r2SCAN meta-GGA gives cubic perovskite SrMnO3 a density of 5.81 g/cm³, an energy above competing phases of 38 meV/atom and a cohesive energy of 5.30 eV/atom. r2SCAN meta-GGA gives Hf3C2N in #71 a density of 13.02 g/cm³, an energy above competing phases of -8 meV/atom, a cohesive energy of 8.00 eV/atom and a states at Fermi level of 0.17 per eV per atom. r2SCAN meta-GGA gives Hf2ZnC in #194 a density of 11.08 g/cm³, an energy above competing phases of 96 meV/atom and a states at Fermi level of 0.43 per eV per atom. r²SCAN+rVV10 predicts that LaY2TaO7 in #63 has a density of 6.74 g/cm³, an energy above competing phases of -30 meV/atom and a cohesive energy of 7.52 eV/atom.